r2SCAN+rVV10 run on atomic H adsorbed on GaN(10-10), with one NH2 on each top Ga and one H on each top N, 1.01 adsorbates per nm² (remark: a self-trapped state could be lower; the gap nearly closes, so it's sensitive to the cell and method) finished: net Bader charge on the adsorbate = 0.44 e, vacuum level shift on adsorption = -0.66 eV, magnitude of the adsorbate's Hirshfeld spin moment = 0.01 μB
rev-vdW-DF2 run on SiH₂ adsorbate on a Sc/Si-terminated ScSi(010) slab (bulk axes c < a < b) (remark: the program warned about an electronic state) finished: net Bader charge on the adsorbate = -1.32 e, work function change on adsorption (one adsorbate per 1.16 nm²) = 0.56 eV, highest harmonic wavenumber of the adsorbate = 960 cm-1
r2SCAN+rVV10 run on SiF₄ on clean Ru(0001), associative (non-dissociative) adsorption at 0.99 nm⁻² finished: net Bader charge on the adsorbate = -0.09 e, work function change on adsorption = -0.20 eV
rev-vdW-DF2 run on CCHCHCHCCHC on the (211) surface of rhodium finished: net Bader charge on the adsorbate = -0.87 e, work function change on adsorption (one adsorbate per 1.07 nm²) = -0.71 eV, highest harmonic wavenumber of the adsorbate = 3074 cm-1
rev-vdW-DF2 run on SiF₃ adsorbed on Si-terminated MnP-type RhSi(011) (axes b < a < c) finished: net Bader charge on the adsorbate = 0.00 e, work function change on adsorption (one adsorbate per 1.58 nm²) = 0.44 eV, highest harmonic wavenumber of the adsorbate = 839 cm-1
r2SCAN+rVV10 run on SiCl₄ on β-Si₃N₄(0001) (6.0 Si-H/nm², 6.0 NH/nm²), associative (non-dissociative) adsorption at 0.67 nm⁻² finished: net Bader charge on the adsorbate = 0.00 e, vacuum level shift on adsorption = -0.04 eV
r2SCAN+rVV10 run on ZrCp(NMe2)3 adsorbed on 4H-SiC(0001), with one H on each top Si atom, associative (non-dissociative) adsorption at 1.02 nm⁻² finished: net Bader charge on the adsorbate = -0.01 e, vacuum level shift on adsorption = -0.09 eV
r2SCAN+rVV10 run on MeSH adsorbed on bare Cu(111), associative (non-dissociative) adsorption at 1.14 nm⁻² finished: net Bader charge on the adsorbate = 0.09 e, work function change on adsorption = -0.98 eV
rev-vdW-DF2 run on CH2 adsorbed on Si-terminated NiSi2(111) finished: net Bader charge on the adsorbate = -0.89 e, work function change on adsorption (one adsorbate per 1.15 nm²) = -0.06 eV, highest harmonic wavenumber of the adsorbate = 3058 cm-1
rev-vdW-DF2 run on CH₃N adspecies on the Al termination of CuAl₂(001) (theta phase) finished: net Bader charge on the adsorbate = -1.65 e, work function change on adsorption (one adsorbate per 1.46 nm²) = -0.21 eV, highest harmonic wavenumber of the adsorbate = 2963 cm-1
r2SCAN+rVV10 run on RuCpEt(CO)2 adsorbed on amorphous SiO2 with 4.1 Si-CH3 per nm², associative (non-dissociative) adsorption at 0.69 nm⁻² (remark: one small patch, and a learned potential made the glass) finished: net Bader charge on the adsorbate = 0.01 e, vacuum level shift on adsorption = 0.22 eV
rev-vdW-DF2 run on SiC adsorbed on Si-terminated TiSi₂(111) (Strukturbericht C54) finished: net Bader charge on the adsorbate = -1.90 e, work function change on adsorption (one adsorbate per 1.36 nm²) = 0.01 eV, highest harmonic wavenumber of the adsorbate = 689 cm-1
r2SCAN+rVV10 run on SiMe3Cl adsorbed on fluorinated monoclinic HfO2(001), with 7.6 bridging F per nm², associative (non-dissociative) adsorption at 0.95 nm⁻² (remark: one of several forms of this termination; the surface is metastable, as it has a lower form; at best metastable, as a reacted form is lower in r2SCAN+rVV10) finished: net Bader charge on the adsorbate = 0.08 e, vacuum level shift on adsorption = -1.07 eV
r2SCAN+rVV10 run on CF₄ on a clean silicon (100) surface, p(2×2) reconstruction with asymmetric (buckled) dimers, associative (non-dissociative) adsorption at 0.85 nm⁻² finished: net Bader charge on the adsorbate = -0.04 e, vacuum level shift on adsorption = -0.06 eV
rev-vdW-DF2 run on Hf(HCl)NCl adsorbed on Hf/N-terminated HfN(100) (remark: the program warned about an electronic state) finished: net Bader charge on the adsorbate = -0.85 e, work function change on adsorption (one adsorbate per 1.03 nm²) = 0.42 eV, highest harmonic wavenumber of the adsorbate = 2737 cm-1
rev-vdW-DF2 run on Mo(C₆H₆)₂ adsorbed on the silicon-terminated (112) face of tetragonal MoSi₂ already carrying 15.7 silicon adatoms per square nanometer, lateral cell area: 1.65 nm² (remark: the search may have missed a lower arrangement of the layer; the layer is metastable) finished: net Bader charge on the adsorbate = 0.33 e, work function change on adsorption = -1.16 eV, highest harmonic wavenumber of the adsorbate = 3094 cm-1
r2SCAN+rVV10 run on H₂O* on rutile TiO₂(110) chlorinated with 2.6 on-top and 2.6 bridging Cl per nm², associative (non-dissociative) adsorption at 0.87 nm⁻² finished: net Bader charge on the adsorbate = 0.05 e, vacuum level shift on adsorption = -0.18 eV
rev-vdW-DF2 run on Ni(CH₃N(CH₃)CH₂CHN(CH₃)CH₃)Cl₂/Ni(111) adsorption system (remark: some starts fell apart, so it may be short-lived) finished: net Bader charge on the adsorbate = -0.35 e, work function change on adsorption (one adsorbate per 1.32 nm²) = -1.22 eV, highest harmonic wavenumber of the adsorbate = 3055 cm-1
rev-vdW-DF2 run on Mo(cyclo[C(CHCH3)CHCHCHCHCH])(PhEt) adsorbed on Mo(110) precovered with 9.1 O per nm², 1.75 nm² cell, PhEt: ethylbenzene finished: net Bader charge on the adsorbate = -0.29 e, work function change on adsorption = -1.39 eV, highest harmonic wavenumber of the adsorbate = 3116 cm-1
rev-vdW-DF2 run on CH3NCH adsorbed on Mo/N-terminated β-Mo2N(001) finished: net Bader charge on the adsorbate = -0.96 e, work function change on adsorption (one adsorbate per 1.08 nm²) = -0.21 eV, highest harmonic wavenumber of the adsorbate = 3013 cm-1
rev-vdW-DF2 run on OH on F-precovered Ir(111) (11.6 F/nm²), lateral cell area: 1.03 nm² finished: net Bader charge on the adsorbate = -0.28 e, work function change on adsorption = -0.16 eV, highest harmonic wavenumber of the adsorbate = 3006 cm-1
rev-vdW-DF2 run on CH₃CC adsorbed on the Al/Rh termination of RhAl(110) finished: net Bader charge on the adsorbate = -1.06 e, work function change on adsorption (one adsorbate per 1.01 nm²) = -0.42 eV, highest harmonic wavenumber of the adsorbate = 2999 cm-1
r2SCAN+rVV10 run on atomic O adsorbed on hydroxylated monoclinic ZrO2(-111), with 2.3 terminal OH, 2.3 bridging OH and 2.3 H2O per nm², 0.75 adsorbates per nm² finished: net Bader charge on the adsorbate = -0.63 e, vacuum level shift on adsorption = 0.02 eV, magnitude of the adsorbate's Hirshfeld spin moment = 0.00 μB
r2SCAN+rVV10 run on adsorbed N₂O on an isolated S-deficient MoS₂ monolayer, one out of every 16 upper-face S atoms being absent, associative (non-dissociative) adsorption at 0.72 nm⁻² (remark: at best metastable, as a reacted form is lower in r2SCAN+rVV10) finished: net Bader charge on the adsorbate = -0.93 e, vacuum level shift on adsorption = 0.10 eV
r2SCAN+rVV10 run on F* on clean Nb(110), 0.81 adsorbates per nm² finished: net Bader charge on the adsorbate = -0.80 e, work function change on adsorption = -0.05 eV, magnitude of the adsorbate's Hirshfeld spin moment = 0.00 μB
r2SCAN+rVV10 run on HCOOH adsorbed on hydroxylated wurtzite ZnO(10-10), with 3.0 terminal OH, 3.0 bridging OH and 3.0 H₂O per nm², associative (non-dissociative) adsorption at 0.75 nm⁻² (remark: at best metastable, as a reacted form is lower in r2SCAN+rVV10) finished: net Bader charge on the adsorbate = -0.05 e, vacuum level shift on adsorption = 0.06 eV
r2SCAN+rVV10 run on EtOH adsorbed on hydroxylated rutile SnO2(110), with 4.7 terminal OH and 4.7 bridging OH per nm², associative (non-dissociative) adsorption at 0.78 nm⁻² finished: net Bader charge on the adsorbate = 0.01 e, vacuum level shift on adsorption = 0.05 eV
r2SCAN+rVV10 run on Ta(NtBu)(NEt2)3 adsorbed on bare cubic TaN(100), distorted, coverage 0.43 per nm², intact (remark: the thin slab distorts; the surface is metastable, as it has a lower form) finished: net Bader charge on the adsorbate = -0.48 e, work function change on adsorption = -0.89 eV
r2SCAN+rVV10 run on acetylacetone (enol) adsorbed on bare α-Al2O3(0001), associative (non-dissociative) adsorption at 0.73 nm⁻² (remark: at best metastable, as a reacted form is lower in r2SCAN+rVV10) finished: net Bader charge on the adsorbate = -0.03 e, vacuum level shift on adsorption = -0.82 eV
rev-vdW-DF2 run on atomic C adsorbed on Ni/Si-terminated NiSi(010) (axes b < a < c) finished: net Bader charge on the adsorbate = -1.86 e, work function change on adsorption (one adsorbate per 1.16 nm²) = 0.03 eV, highest harmonic wavenumber of the adsorbate = 821 cm-1
r2SCAN+rVV10 run on NF₃ on clean Si₀.₅Ge₀.₅(100)-p(2×2) with buckled dimers, associative (non-dissociative) adsorption at 0.82 nm⁻² (remark: one random arrangement of the alloy; at best metastable, as a reacted form is lower in r2SCAN+rVV10) finished: net Bader charge on the adsorbate = -0.07 e, vacuum level shift on adsorption = -0.27 eV
rev-vdW-DF2 run on CHCCHCCH adsorbed on the Al/Co termination of CoAl(110) finished: net Bader charge on the adsorbate = -2.23 e, work function change on adsorption (one adsorbate per 0.91 nm²) = -0.60 eV, highest harmonic wavenumber of the adsorbate = 3008 cm-1